MgZnIn₂As₂Se₂ [#6] by DFT-r2SCAN → mixing enthalpy with respect to R3m ZnInAsSe and R3m MgInAsSe 3.013 meV/atom
Al₅P₃AsSb [#160], substitutional oxygen on the phosphorus site (OP) (site 2 of 3), site fraction 1/12 by SOGGA (remark: doubtful) → total spin magnetic moment of the cell 0.334 μ_B, maximum local spin moment 0.036 μ_B
In₂Al₃P₄Sb(0 1 0) slab [#8], 8.2 Å slab by mBEEF → electron affinity (EA) 4.14 eV
CaIrO₃, film with its surfaces parallel to the (001) planes, approximately 10 Å thick by DFT-PBEsol → density of states within about 0.2 eV of the Fermi energy 0.700 states/eV per atom